amorphous oxide with a metal composition of In:Ga:Zn = 5:1:6, Zn atom (bonded to 4 O; 2.88 Å from the defect) at interstitial H (charge -1; as H on metal; nearest metals In at 1.9 Å, In at 2.1 Å, Zn at 2.7 Å, Zn at 2.9 Å and In at 3.1 Å) | HSE06 on r²SCAN geometries (remark: such values missed their lab check; a learned potential made the glass; usually not the lowest form at this charge; the sign means little, as η is near 1) | quadrupole coupling C_Q of ⁶⁷Zn: -18.8 MHz